According to DFT-r2SCAN, BaPbNb2O6 (Fm-3m) (at 7.5 GPa) has a lowest optical phonon at the zone centre (negative if imaginary) of 37.79 cm⁻¹.
According to DFT-r2SCAN, Mg$_2$Zn$_3$S$_4$Te (R3m) (-1.5% (0001) biaxial strain) has a lowest optical phonon at the zone centre (negative if imaginary) of 28.40 cm⁻¹.
At the HSE06+D3(BJ) level, ThSe2Cl2 (C2/m) (+3% biaxial strain in the (001) plane) shows a lowest optical phonon at the zone centre (negative if imaginary) of 34.58 cm⁻¹.
At the PET-MAD-S 1.6 (machine-learned potential) level, GeSSe (I212121) shows a lowest optical phonon at the zone centre (negative if imaginary) of 59.95 cm⁻¹, a mean lattice thermal conductivity at 300 K of 4.856 W/(m K) and a mean lattice thermal conductivity at 300 K with a single isotope of each element of 5.033 W/(m K).
At the DFT-r2SCAN level, Mg$_2$Hg$_2$S$_3$Se (R3m) (-2% (11-20) biaxial strain) shows a lowest optical phonon at the zone centre (negative if imaginary) of 18.62 cm⁻¹.
According to DFT-HSE06, YZn$_2$Ga$_2$ (I4/mmm) (P = 3 GPa) has a lowest optical phonon at the zone centre (negative if imaginary) of 89.88 cm⁻¹.
According to DFT-PBEsol, Li$_2$CdF$_6$ (Fm-3m) has a lowest optical phonon at the zone centre (negative if imaginary) of -224.6 cm⁻¹.
At the PET-OMat-S (machine-learned potential) level, cubic Nb$_3$Sn shows a lowest optical phonon at the zone centre (negative if imaginary) of 79.98 cm⁻¹.